Computed values

Task: estimate the transition-state theory on HSE06-D3(BJ)//r²SCAN+rVV10 result for the etch step (*Si)2(*SiH)SiF + HCl(g) → (*Si)(*SiH)SiClF + *SiH (HCl breaking the Si-Si back bond) on Si(100)-(2×1) passivated with one H per dimer atom (two per dimer) (A = 1.18 nm² per surface cell) (remark: r2SCAN+rVV10 missed its lab check on barriers).
Answer: common logarithm of the reaction frequency per free site in s⁻¹ at 25 °C, gas supplied at 1 Torr -15.8, common logarithm of the reaction frequency per free site in s⁻¹ at 250 °C, gas supplied at 1 Torr -7.7, common logarithm of the reaction frequency per free site in s⁻¹ at 600 °C, gas supplied at 1 Torr -3.2, base-10 logarithm of the forward rate constant in s⁻¹ at 25 °C, with the adsorbed state as the initial state -10.8, base-10 logarithm of the forward rate constant in s⁻¹ at 250 °C, with the adsorbed state as the initial state -0.9 and base-10 logarithm of the forward rate constant in s⁻¹ at 600 °C, with the adsorbed state as the initial state 4.4